DFT results

With HSE, we obtain for PdSn2 (space group Pnnm) a bulk modulus B of 85 GPa. With GGA-PBEsol, we obtain for Ba2LaTaO6 (space group C2/m) a bulk modulus B of 132 GPa. With SevenNet-l3i5 (machine-learned potential), we obtain for NbZr2TiN4 (space group Pmm2) a bulk modulus B of 263 GPa. Calculations on CdPt5Sb (space group P4/mmm) with HSE12 yield a bulk modulus B of 197 GPa. Calculations on VSnO2 (space group R-3m) with SevenNet-l3i5 (machine-learned potential) yield a bulk modulus B of 83 GPa. With HSE06+D3(BJ), we obtain for ReMo3Se8 (space group P-6m2) a bulk modulus B of 63 GPa. With GGA-PBEsol, we obtain for Sc2CrN3 (space group C2/m) a bulk modulus B of 220 GPa. With MACE-MPA-0 (machine-learned potential), we obtain for Ba2SrAu (space group Amm2) a bulk modulus B of 15 GPa. Calculations on Cu2ThSb2 (space group P-3m1) with PET-OMat-S (machine-learned potential) yield a bulk modulus B of 77 GPa. With GGA-PBEsol, we obtain for Ga4SiGeS2 (space group I-4) a bulk modulus B of 64 GPa. Calculations on Mg7HgO8 (space group Cmmm) with GGA-PBEsol yield a bulk modulus B of 154 GPa. With rVV10, we obtain for In4SSe (space group C2/m) a bulk modulus B of 26 GPa. With rigid-ion Morse (force field), we obtain for BaCaSn3O8 (space group Cm) a bulk modulus B of 95 GPa. With rev-vdW-DF2, we obtain for CsRbV2N4 (space group F-43m) a bulk modulus B of 108 GPa. Calculations on Pd2AgS3 (space group P-3m1) with GGA-PBEsol yield a bulk modulus B of 72 GPa. With PET-OMat-S (machine-learned potential), we obtain for CdMg3O4 (space group R-3m) a bulk modulus B of 141 GPa. Calculations on Ag2ZnGeTe4 (space group I-4) with PET-OMat-S (machine-learned potential) yield a bulk modulus B of 40 GPa. Calculations on SrRhSb (space group P6_3/mmc) with GGA-PBEsol yield a bulk modulus B of 67 GPa. Calculations on AlCo3Pt2 (space group P2/m) with PET-OMat-S (machine-learned potential) yield a bulk modulus B of 170 GPa. Calculations on La2Ag4Zn3In (space group Amm2) with r²SCAN yield a bulk modulus B of 74 GPa. With MACE-MPA-0 (machine-learned potential), we obtain for Cd2In2O5 (space group R3m) a bulk modulus B of 117 GPa. With MACE-MPA-0 (machine-learned potential), we obtain for AuGaO2 (space group R-3m) a bulk modulus B of 132 GPa. With PET-OMat-S+D3(BJ) (machine-learned potential), we obtain for Sb3InSe2S2Te2 (space group Cm) a bulk modulus B of 36 GPa. With PET-OMAD-S (machine-learned potential), we obtain for TaNbMo2 (space group P4/mmm) a bulk modulus B of 208 GPa.